Calculated properties

Ca8AuBi5 (space group I-4) / r2SCAN+rVV10 / modulus of elasticity in shear 20.4 GPa / E 52.0 GPa / Poisson's ratio ν 0.27 / density ρ 5.99 g/cm³ / inverse volume compressibility 38.1 GPa / universal anisotropy factor AU 0.48
Li2Ti2CoIrSi2 (space group P-4m2) / r2SCAN / modulus of elasticity in shear 107 GPa / E 267 GPa / Poisson's ratio ν 0.24 / density ρ 6.97 g/cm³ / inverse volume compressibility 172 GPa / universal anisotropy factor AU 0.53
CeAuIn (space group P-62m) / r2SCAN / modulus of elasticity in shear 34.5 GPa / E 90.3 GPa / Poisson's ratio ν 0.31 / density ρ 10.1 g/cm³ / inverse volume compressibility 78.0 GPa / universal anisotropy factor AU 0.65
La8GeAs3Se4 (space group R-3m) / r2SCAN+rVV10 / modulus of elasticity in shear 41.4 GPa / E 104 GPa / Poisson's ratio ν 0.26 / density ρ 6.17 g/cm³ / inverse volume compressibility 71.4 GPa / universal anisotropy factor AU 1.3
intermetallic Pd5CuAu4 (space group P4/mmm) / r2SCAN / modulus of elasticity in shear 42.7 GPa / E 118 GPa / Poisson's ratio ν 0.38 / density ρ 14.7 g/cm³ / inverse volume compressibility 171 GPa / universal anisotropy factor AU 1.7
cesium ruthenium indium hydride CsRuInH6 (space group P312) / r2SCAN / modulus of elasticity in shear 9.3 GPa / E 25.8 GPa / Poisson's ratio ν 0.39 / density ρ 4.50 g/cm³ / inverse volume compressibility 37.3 GPa / universal anisotropy factor AU 37
strontium gadolinium oxide SrGd2O4 (space group Fd-3m) / r2SCAN / modulus of elasticity in shear 38.7 GPa / E 104 GPa / Poisson's ratio ν 0.34 / density ρ 6.36 g/cm³ / inverse volume compressibility 111 GPa / universal anisotropy factor AU 0.75
intermetallic Sc2RhAl3 (space group P6_3/mmc) / r2SCAN / modulus of elasticity in shear 86.6 GPa / E 209 GPa / Poisson's ratio ν 0.21 / density ρ 4.42 g/cm³ / inverse volume compressibility 119 GPa / universal anisotropy factor AU 0.07
manganese titanium sulfide Mn2TiS4 (space group C2/m) / r2SCAN / modulus of elasticity in shear 34.0 GPa / E 87.9 GPa / Poisson's ratio ν 0.29 / density ρ 3.77 g/cm³ / inverse volume compressibility 69.7 GPa / universal anisotropy factor AU 0.98
lanthanum indium telluride La3InTe2 (space group Immm) / r2SCAN+rVV10 / modulus of elasticity in shear 27.1 GPa / E 69.5 GPa / Poisson's ratio ν 0.28 / density ρ 6.34 g/cm³ / inverse volume compressibility 53.5 GPa / universal anisotropy factor AU 3.1
Zr2N2Te (space group Immm) / r2SCAN / modulus of elasticity in shear 51.2 GPa / E 134 GPa / Poisson's ratio ν 0.31 / density ρ 5.71 g/cm³ / inverse volume compressibility 116 GPa / universal anisotropy factor AU 2.7
intermetallic MgNiCuIn (space group F-43m) / r2SCAN / modulus of elasticity in shear 46.0 GPa / E 121 GPa / Poisson's ratio ν 0.31 / density ρ 7.27 g/cm³ / inverse volume compressibility 108 GPa / universal anisotropy factor AU 2.7